{"formula": "tetragonal MgFeCu2N", "sg": "#123", "xc": "PBEsol+DMFT", "largest paramagnetic-state d-shell local moment at long times [μ_B]": 1.380, "largest instantaneous d-electron local moment [μ_B]": 2.058, "effective mass enhancement": 3.222}
{"formula": "Mg3Be2Se2Te3", "sg": "Imm2", "xc": "optPBE-vdW", "average volume per atom [Å³/atom]": 26.8}
{"formula": "3C-carborundum", "sg": "#216", "case": "+1% equibiaxial strain in (111)", "xc": "GW (G₀W₀@PBE)", "calculated E_gap [eV]": 2.15, "expt.": "unstrained SiC (3C, F-43m): band gap 2.2 eV (298 K)"}
{"formula": "hexagonal NaLuTe2", "sg": "#194", "xc": "HISS", "calculated E_gap [eV]": 2.17}
{"formula": "trigonal ordered Al0.5Ga0.5N", "sg": "#156", "case": "+1.2% axial strain in the [11-20] direction", "xc": "HSE06", "calculated lowest direct bandgap [eV]": 3.723, "direction-averaged hole mass m_h (harmonic mean) [m_e]": 0.676}
{"formula": "tetragonal Cd2GeSe4", "sg": "#121", "xc": "MACE-MPA-0 (machine-learned potential)", "Debye temperature Θ_D from the average sound velocity [K]": 165.7}
{"formula": "BaYCu2Ge2", "sg": "P-3m1", "xc": "HSE06", "calculated E_gap [eV]": 0.00}
{"formula": "rhombohedral In2Ga4AlAs7", "sg": "#160", "xc": "HSE06", "calculated E_gap [eV]": 0.86}
{"formula": "Y4Au2ZnGa", "sg": "R-3m", "xc": "HSE06", "enthalpy of formation [eV/atom]": -0.71}
{"formula": "SrMg2Cd6", "sg": "Immm", "xc": "HSE06", "calculated E_gap [eV]": 0.00}
{"formula": "orthorhombic PdAu5Ag4", "sg": "#65", "xc": "EAM (force field)", "lowest zone-center optical phonon frequency (negative if imaginary) [cm^-1]": 50.88}
{"formula": "tetragonal Sr3Ga2Cu2O5Se2", "sg": "#139", "case": "-0.5% axial strain in the [100] direction", "xc": "r2SCAN", "strain energy E_s [meV per atom]": 0.127, "uniaxial tensile stress (negative in compression) [GPa]": -0.522}
{"formula": "rhombohedral graphite (C)", "sg": "R-3m", "case": "+0.75% uniaxial strain along [11-20]", "xc": "optB88-vdW", "strain energy E_s [meV per atom]": 1.502, "uniaxial tensile stress (negative in compression) [GPa]": 7.295}
{"formula": "tetragonal YFe2GeP", "sg": "#107", "case": "-2.4% axial strain in the [110] direction", "xc": "r2SCAN", "N(E) within ~0.2 eV of E_F [states/eV per atom]": 0.563, "strain energy E_s [meV per atom]": 7.925, "uniaxial tensile stress (negative in compression) [GPa]": -7.053}
{"formula": "tetragonal Ru5Ni4", "sg": "#139", "xc": "r2SCAN", "N(E) within ~0.2 eV of E_F [states/eV per atom]": 1.113}
{"formula": "monoclinic Pb7SnS6Se2", "sg": "#12", "case": "-0.5% equibiaxial strain in (100)", "xc": "HSE06", "average volume per atom [Å³/atom]": 26.8}